Simulation summary

monoclinic ZrO2 (P21/c), Si on Zr's site next to Y on Zr's site, charge 0, spin 1/2, about C1 symmetry, nucleus: Zr with 7 O at 2.05 to 2.31 Å, 2.12 Å from the atom with the most spin
functional: HSE
remark: a lower, rearranged state exists
quadrupolar coupling constant of ⁹¹Zr: -29.3 MHz
quadrupole asymmetry parameter: 0.53
spin density integrated over the atom's Voronoi cell: -0.016 electrons
integrated s spin density inside the atomic PAW sphere: -0.003 electrons
atomic d spin population ρ$_d$ (PAW sphere): -0.012 electrons